We ran r2SCAN on Ca3PdAu2Sn3 [P-62m] and found that its absolute value of the nuclear quadrupole coupling constant of palladium is 25.7 MHz, its highest Pd NQR frequency is 7.70 MHz, its electric field gradient (EFG) V_zz at gold nuclei is 32.3 ×10²¹ V/m², its asymmetry parameter of the electric field gradient at Au is 0.00, its absolute value of the nuclear quadrupole coupling constant of gold is 428 MHz and its highest Au NQR frequency is 214 MHz.